Calculated properties

the gas-phase dissociative ionization e⁻ + Hf(NMe2) → Hf + NMe2⁺ + 2 e⁻
functional: PBE0-D3(BJ)//ωB97X-D3(BJ)
remark: not checked against measurements; an atom's spin-orbit lowering may be too small; a ground state's spin is unsure; the ion is taken intact, though it has a lower isomer
thermochemical threshold at 0 K: 12.56 eV

Ge in Fd3̄m, substitutional As on the Ge site at the (111) extrinsic stacking fault, net charge 0, dopant plus its carrier, as at high doping levels
functional: HSE06 on r2SCAN geometries (VASP)
remark: not checked against measurements; the cell has little or no gap
segregation energy at the site closest to the fault plane (negative = bound): -0.008 eV
segregation energy at the lowest-energy site near the fault (negative = bound): -0.034 eV

initially bare GaN(10-10), after adsorbing 4.1 HCl per nm², reaction HCl(g) → HCl(surface, split or whole), 0.99 nm² cell
functional: RPBE//r2SCAN+rVV10
remark: not checked against measurements
mean ΔE_rxn from zero up to this coverage: -2.55 eV
incremental reaction energy, averaged from 3.0 per nm² up to this coverage: -2.58 eV

MgAu2Ga in P63/mmc
functional: r²SCAN
remark: not checked against measurements
open-sheet share of the Fermi surface area: 96 %
closed hole pocket share of the Fermi surface area: 3 %

SiBr2CH3 adsorbed on Si-terminated HfSi(210) (axes b < c < a)
functional: rev-vdW-DF2
closest Si(ads)–Hf(surf) contact: 2.62 Å
closest Br(ads)–Hf(surf) contact: 2.75 Å
carbon–hydrogen bond length in the adsorbate: 1.10 Å
carbon–silicon bond length in the adsorbate: 1.89 Å
r_max(Si–Br), adsorbate-internal bonds: 2.51 Å

SiO₂ on the basal planes of 4H-SiC, C atom (bonded to 1 C at 1.47 Å and 3 Si at 1.83 to 1.92 Å; bonded to the added C; 3.4 Å into the 4H-SiC from the interface at the C face (000-1) of 4H-SiC) at interstitial C (charge -1; spin moment 1 μB; 2.2 Å into the 4H-SiC from the interface at the C face (000-1) of 4H-SiC) in a stack
functional: r2SCAN ΔSCF on HSE06 geometries
remark: atoms' shifts narrowly missed their lab check; one small model of the interface; the mean of any spin-split line
C 1s core-level shift relative to the mean binding energy inside defect-free 4H-SiC: -0.40 eV

acac-covered IrAl(110) with Al/Ir termination, 1.02 nm² cell, acac: acetylacetonate
functional: RPBE//rev-vdW-DF2
remark: not checked against measurements; lies above a mixture of thinner and denser layers in rev-vdW-DF2
adsorbate formation energy, averaged over all adsorbates at 3.9/nm², with respect to CH₄(g), H₂O(g) and H₂(g): 7.23 eV

ZB InP, diffusion of In-site Ge via In vacancies, path: the lowest for long-range travel, charge -2
functional: r²SCAN
remark: this method missed its lab check
minimum eigenvalue of ΔPij = Pij(saddle) − ⟨Pij(ground state)⟩, averaged over orientations, P being the elastic dipole tensor (positive for expansion): -3.6 eV
ΔP2 (ΔP1 ≤ ΔP2 ≤ ΔP3), principal values of the saddle-point elastic dipole minus the orientation-averaged ground-state dipole, positive = expansive: -1.7 eV
largest principal value of the saddle-point elastic dipole tensor relative to the orientationally averaged ground-state dipole tensor (positive for lattice expansion): 5.5 eV